Computed values

AlAsS₄ (No. 23); r²SCAN+rVV10; nearest neighbours (As–S): 2.18 Å; nearest neighbours (Al–S): 2.27 Å
La₉InGe₃S₂₁ (No. 146); r2SCAN; nearest neighbours (Ge–S): 2.18 Å; nearest neighbours (In–S): 2.63 Å; nearest neighbours (La–S): 2.83 Å
intermetallic NiPdPtGa (No. 216); r2SCAN; nearest neighbours (Ni–Pd): 2.60 Å; nearest neighbours (Ni–Pt): 2.60 Å; nearest neighbours (Pd–Ga): 2.60 Å
intermetallic SrIn₃Bi₂ (No. 12); r²SCAN+rVV10; nearest neighbours (In–Bi): 2.99 Å; nearest neighbours (In–In): 3.15 Å; nearest neighbours (Sr–Bi): 3.44 Å
intermetallic LaMgZn₁₇ (No. 160); r2SCAN; nearest neighbours (Zn–Zn): 2.56 Å; nearest neighbours (Mg–Zn): 2.98 Å; nearest neighbours (La–Zn): 3.18 Å
Sr2NiPt4Sb3 (P-4m2); r2SCAN; nearest neighbours (Ni–Pt): 2.60 Å; nearest neighbours (Pt–Sb): 2.60 Å; nearest neighbours (Sr–Ni): 3.43 Å
intermetallic Mg₃Cu₈Ga (No. 160); r2SCAN; nearest neighbours (Cu–Cu): 2.44 Å; nearest neighbours (Mg–Cu): 2.82 Å; nearest neighbours (Cu–Ga): 2.84 Å
CeY₂UO₈ (cerium yttrium uranium oxide) (No. 47); r2SCAN; nearest neighbours (U–O): 2.16 Å; nearest neighbours (Y–O): 2.31 Å; nearest neighbours (Ce–O): 2.32 Å